Crystal & System & Theory & Remark & Result \\
\hline
Si(110), with one H on each top Si atom & etch step (*Si)(*SiH)2SiH + I(g) → (*Si)(*SiH)2Si• + HI(g) (I• taking H), 1.25 nm² cell & rev-vdW-DF2//r2SCAN+rVV10 & r2SCAN+rVV10 missed its lab check on barriers; a barrierless path may exist; no saddle was found; semilocal DFT tends to lower or remove radicals' barriers & forward barrier from the adsorbed state 0.63 eV \\
α-cristobalite SiO2(101) with 4.9 single silanols per nm² & reaction Al-O-H* + Sn(NMe2)4 → Al-O-Sn(NMe2)3* + HNMe2 (next cycle's ligand exchange; following O-H* + AlMe3 → O-AlMe2* + CH4 and then O-AlMe2* + H2O → O-AlMe(OH)* + CH4 and then O-AlMe(OH)* + H2O → O-Al(OH)2* + CH4; the grafted Al is bonded to one O and one OH of the surface), 1.63 nm² cell & RPBE//r2SCAN+rVV10 & r2SCAN+rVV10 missed its lab check on barriers; a barrierless path may exist; a lower path may exist; the starting surface has a lower form & forward barrier from the adsorbed state 0.30 eV; energy of the activated complex with the isolated reactants taken as zero 0.25 eV; E$_{a}$,rev (from adsorbed products) 0.47 eV; effective barrier with desorption included (largest climb from any state to a later one along the reaction path) 0.30 eV \\
Cl-terminated Si$_{0.5}$Ge$_{0.5}$(100)-(2×1) with one Cl per dimer atom & etch step (*Ge)(*Si)GeCl2 + H(g) → (*Si)GeHCl2 + *Ge• (H• breaking the Ge-Ge back bond; once the site has reacted with 1 Cl2), at a site with one Ge that starts bonded to Cl at 2.18, Cl at 2.27, Si at 2.44 and Ge at 2.52 Å, whose 2.52 Å bond breaks, 1.22 nm² cell & HSE06-D3(BJ)//r2SCAN+rVV10 with a ωB97M-V cluster correction & r2SCAN+rVV10 missed its lab check on barriers; includes the strain of a crowded layer; its electronic state is in doubt; one random arrangement of the alloy; other bonds change too; semilocal DFT tends to lower or remove radicals' barriers; the saddle may be that of another motion & energy barrier measured from an intermediate state 0.31 eV; transition-state energy minus the sum of the isolated reactant energies 0.16 eV; backward activation energy E$_{a}$,b 2.08 eV; overall activation energy (maximum energy increase from any state to any subsequent state) 0.31 eV \\
NH$_{2}$/NH-terminated β-Si$_{3}$N$_{4}$(0001) (6.0 NH$_{2}$/nm², 6.0 NH/nm²) & etch step (*N)SiF3 + CHF3(g) → *N(CHF2) + SiF4(g) (CHF3 breaking the last Si-N back bond; once the site has reacted with 2 HF), 1.50 nm² slab model & HSE06-D3(BJ)//r2SCAN+rVV10 with a CCSD(T) cluster correction & r2SCAN+rVV10 missed its lab check on barriers & forward barrier from the adsorbed state 3.75 eV; transition-state energy minus the sum of the isolated reactant energies 3.43 eV; reverse barrier height measured from the adsorbed product state 4.18 eV; effective barrier (largest energy rise from an earlier to a later state along the pathway, including desorption) 3.75 eV \\